Simulation summary

r²SCAN run on (10-10)-oriented Cd6S2Se3Te surface in P31m, d_slab = 19.3 Å finished: electron affinity = 4.3 eV
HSE run on (010)-oriented FrCuAs surface in C2/m, d_slab = 6.2 Å finished: calculated VBM–CBM gap = 0.4 eV
r²SCAN+rVV10 run on SbVS4 in P2/m, sheet, 2 monolayers finished: calculated VBM–CBM gap = 0.0 eV
HSE run on (001)-oriented CaPdAs2 surface in Cmcm, d_slab = 6.9 Å finished: DOS within ~0.2 eV of EF = 0.394 states/eV per atom